Within B3LYP, hafnium germanate (C2/c, monoclinic) is found to have a computed max. energy gap near E_F of 6.176 eV and a computed HOMO-LUMO gap of 6.176 eV.
An Al atom occupying a Zn lattice site in Mg5Zn2O7 (C2/m, monoclinic) (1/6 substitution) was studied in rev-vdW-DF2 (remark: doubtful: it includes the strain energy of another functional's geometry), where its energy of substitution equals -1.5 eV.